r²SCAN+D4 run on CuScHf3Ge4Se12 [P21] finished: volume per atom = 25.2 Å^3/atom
r²SCAN+rVV10 run on Bi4Te5S [Cm] finished: ρ = 7.44 g/cm3, ΔE vs. competing phases = 28 meV/atom, cohesive energy (E_coh) = 2.85 eV per atom
r²SCAN+rVV10 run on sodium lutetium bismuth telluride Na2LuBiTe4 [R-3m] finished: volume per atom = 31.1 Å^3/atom
DFT-r2SCAN run on Sc6C4O (11-1) surface [C2/m] finished: work function = 3.07 eV
DFT-r2SCAN run on neodymium indium selenide Nd3InSe6 [P21212] (remark: 4f levels left out) finished: calculated bandgap = 0.96 eV
the study of a defect in DD-RSH-CAM (with r²SCAN's lattice and size correction) run on Li3Cd2SbO6 [C2/m], interstitial H finished: H⁺ interstitial formation energy for EF at the top of the valence band (DD-RSH-CAM, chemical potential set by H2 gas) = -2.88 eV
DFT-r2SCAN run on lanthanum copper aluminum oxide La2CuAlO6 [Pmna] finished: ΔHf = -2.92 eV per atom
DFT-r2SCAN run on zirconium titanium niobium nitride ZrTiNb2N5 [Cm] finished: net spin moment = 0.00 Bohr magnetons per atom
DFT-r2SCAN run on HfNI [Pmmn], (001) surface finished: VBM depth below vacuum = 6.05 eV
r²SCAN+D4 run on Cd2SbBr2 [P21/c] finished: calculated bandgap = 1.18 eV
DFT-r2SCAN run on sodium vanadium oxide Na3VO4 [Pmn21], (110) slab finished: VBM depth below vacuum = 5.13 eV
HSE06 with spin-orbit coupling run on wurtzite BeTe [P63mc] finished: calculated bandgap = 2.57 eV; vs observed: BeTe (F-43m): band gap 2.8 eV (indirect)